Computed values

Crystal, Space group, System, experiment, Theory, Remark, Result
(001)-oriented Ca2BN2Cl surface, Pnma, 9.0 Å thick layer, -, optB88-vdW, doubtful: it includes the strain energy of another functional's geometry, surface energy 1.92 J/m²
AlSnS2, R-3m, "(11-20) surface, 3.5 Å film", -, HISS, -, computed band gap 0.00 eV
Ba2CaAlGaP4, Cm, -, -, PBEsol+D3, doubtful: it includes the strain energy of another functional's geometry, formation energy -1.02 eV per atom
(001)-oriented cotunnite plumbous chloride surface, Pnma, 19.9 Å thick layer, -, DFT (r2SCAN), -, surface energy 0.33 J/m²
Sr2Pd2Zn3, C2/m, -, -, HSEsol, -, computed band gap 0.00 eV
MoGe5N8, Pmma, dopants on nearby sites, -, DFT (r2SCAN), doubtful, interaction energy of the pair (negative for attraction) -1.194 eV
(10-10)-oriented RbTlI2 surface, R-3m, 8.7 Å thick layer, -, optB86b-vdW, -, ionization potential 5.23 eV
AlB2 (aluminium diboride), P6/mmm, "titanium dopant on an aluminum site (Ti_{Al}), 1 in every 24 substituted", -, DFT-PBEsol, doubtful, substitution energy -2.60 eV
Mn2CoNi, I-4m2, -, -, hybrid DFT (HSE06), -, density of states within about 0.2 eV of the Fermi level 0.360 states/eV per atom; spin polarisation near the Fermi level -42.73 %; largest spin moment on one atom 3.788 μB
Ca3IrO6, R-3, -, -, MACE-MPA-0 (machine-learned potential), -, elastic constant C44 33.44 GPa; Poisson's ratio (Hill average) 0.326; longitudinal speed of sound in a polycrystal 5.489 km/s; transverse speed of sound in a polycrystal 2.787 km/s; elastic Debye temperature 383.8 K
Pt3Cu7, P-1, "neutral Cu vacancy (site 1 of 4), 30-atom cell, Pt-rich", -, hybrid DFT (HSE06), doubtful: it includes the strain energy of another functional's geometry, formation energy 1.15 eV
ZnO, Pbca, "(100) surface, 8.2 Å film", ZnO (P63mc): ionisation energy = 7.82 eV (photoemission threshold), optB86b-vdW, -, ionization potential 5.66 eV